First-principles data

* Bi1 Fe2 O6 Ti1 (R3): GGA-PBE density of states N(E) averaged over approximately E_F ± 0.2 eV 0.743 states/eV per atom, spin polarization ratio near the Fermi energy 23.56 %, largest single-site spin moment (m_max) 3.377 μ_B
* GaBNP (P-6m2): PBE0 calculated min. direct gap 1.497 eV
* B4 Nb1 Sc1 (P6/mmm): r²SCAN incompressibility 243 GPa
* Mo1 S2 Se2 W1 (P3m1), -0.5% biaxial strain in the (0001) plane: PBE+D3(BJ) cell volume per atom 18.3 A^3/atom